DFT results

Within PBEsol, AgAl (P2/m) is found to have a density of electronic states g(E) within roughly 0.2 eV on either side of the Fermi level of 0.339 states/eV per atom, a Drude ħω_p (rms average over x, y and z) of 7.183 eV and a (ρλ)_avg over directions of 9.708 10⁻¹⁶ Ω m².
Within PBEsol, CoGeIrMn (F-43m) (at 6 GPa) is found to have a density of electronic states g(E) within roughly 0.2 eV on either side of the Fermi level of 0.265 states/eV per atom, an average electron speed at the Fermi level of 5.718 10⁵ m/s, a spin polarisation near the Fermi level of 95.52 % and a highest spin magnetic moment among all atomic sites of 3.264 μB.
Au4BrCl3Se4 (P1) was studied in rVV10 (remark: doubtful), where its m_h* (harmonic average over directions) equals 1.543 mₑ.
InPd3Sr2 (R-3m) was studied in HSEsol, where its calculated VBM–CBM gap equals 0.00 eV.
GaS2ScSeTeZn (P1) was studied in PBEsol, where its longitudinal wave velocity of the polycrystalline aggregate equals 3.261 km/s, its polycrystalline transverse sound velocity equals 1.676 km/s and its Debye temperature Θ_D from the average sound velocity equals 190.8 K.
Al2Ga2N3P (Cmm2) (under biaxial strain of +1% in the (001) plane) was studied in r2SCAN, where its lattice constant a equals 6.678 Å, its cell length b equals 6.771 Å, its cell parameter along the c axis equals 4.633 Å, its density equals 4.224 g/cm^3, its ⟨d_NN⟩ equals 2.000 Å and its shortest bond length from P to its first coordination sphere equals 2.200 Å.
Within r2SCAN, GeMgO8P2 (C2/m) (-1% axial strain in the [001] direction) is found to have a lowest q = 0 optical phonon frequency ν_opt (minus sign if imaginary) of 167.0 cm^-1, a direction-averaged optical dielectric constant of 2.918 and a static refractive index n(0) averaged over directions of 1.708.
Within r2SCAN, Mg3Y (Pm-3m) is found to have a density of electronic states g(E) within roughly 0.2 eV on either side of the Fermi level of 0.798 states/eV per atom, an average electron speed at the Fermi level of 4.970 10⁵ m/s, a Drude ħω_p (rms average over x, y and z) of 5.000 eV and a (ρλ)_avg over directions of 11.62 10⁻¹⁶ Ω m².
Pd3Pt6ScY2 (C2/m) was studied in SOGGA11, where its atomic volume equals 16.8 Å³ per atom.
LiHf2N3 (P-3m1) was studied in r2SCAN, where its atomic volume equals 11.4 Å³ per atom.
strontium peroxide (C2/c) (at 5 GPa) was studied in PBEsol, where its calculated minimum direct band gap equals 2.756 eV.
In2H2IBr3 (P3m1) was studied in SG4 (remark: doubtful: it includes the strain energy of another functional's geometry), where its formation energy per atom equals -0.20 eV per atom.
Within LAK, TaNb3AsP3 (Pmm2) is found to have a density of electronic states g(E) within roughly 0.2 eV on either side of the Fermi level of 0.109 states/eV per atom.
N2Nb2TiZr (Pm) (constrained to the ZrTiMo2N2 lattice) was studied in HSE06, where its calculated VBM–CBM gap equals 0.00 eV.
Within HSEsol, Mg4STe3 (R3m) is found to have an atomic volume of 30.1 Å³ per atom.
AgGaTe4Zn2 (I-42m) was studied in MACE-MPA-0 (machine-learned potential), where its lowest q = 0 optical phonon frequency ν_opt (minus sign if imaginary) equals 40.36 cm^-1.